HSE06 gives a sheet of GaTe a calculated band gap of 2.2 eV.
PBE predicts that Dy2Ni3Si6 [Cmmm] has a ΔHf of -0.5 eV per atom.
HSE06 gives KRbMn2O3 [R-3m, no. 166] (at p = 3 GPa) a calculated band gap of 0.0 eV.
PET-MAD-S 1.6 (machine-learned potential) predicts that Ta2W2CN3 [P4/mmm, no. 123] (at p = 8 GPa) has a mean atomic volume of 10 Å³/atom.
PBEsol gives MnZnO3 [R32, no. 155] (-3% (0001) biaxial strain) an electron effective mass of 3.04 m_0.
PBEsol gives BaTaTe3 [P63/mmc, no. 194] (at p = 1.5 GPa) a mean atomic volume of 30 Å³/atom.
PBE gives NaCuCl2 [P3m1, no. 156] a mean atomic volume of 24 Å³/atom.
PET-OMat-S (machine-learned potential) gives MgZnSeTe [R3m, no. 160] a B0 of 43 GPa.
AM05 predicts that La2YAlO6 [P-6m2, no. 187] (remark: doubtful: it includes the strain energy of another functional's geometry) has a ΔHf of -3.4 eV per atom.
When MnFeAs (P4/nmm) is measured, the ordered moment is 3.6 μB (tetragonal, for Mn, 290 K). LAK predicts that MnFeAs [P4/nmm] has a density of states within about 0.4 eV of the Fermi energy of 0.653 states/eV per atom and a largest on-site spin moment of 3.779 Bohr magnetons.
PET-OMat-S (machine-learned potential) predicts that Mg3CuO4 [Pm-3m, no. 221] (+1% (001) biaxial strain) has a strain energy per atom of 1.575 meV per atom and a mean in-plane normal stress in the tension-positive convention of 2.550 GPa.
PBE predicts that SnPb3TeSe3 [Cm, no. 8] has a volumetric mass density of 7.284 g/cm³, a mean nearest-neighbour distance of 2.975 Å, an a of 9.026 Å, a cell length b of 8.903 Å, a unit-cell edge length c of 6.269 Å and a conventional unit cell angle β of 90.28 deg.